Simulation summary

At the DFT (LDA) level, ZnCdTe2 (space group No. 26) shows an energy of formation of -0.38 eV/atom.
At the OFR2 level, Mg2Hg2RhNi (space group No. 5) shows an energy of formation of -0.18 eV/atom.
At the PET-MAD-S 1.6 (machine-learned potential) level, Cs2Na2Mg4Sb3As (space group No. 107) shows an energy of formation of -0.69 eV/atom.
According to DFT-PBEsol, Cd5SSe3Te (space group No. 160) has an energy of formation of -0.53 eV/atom.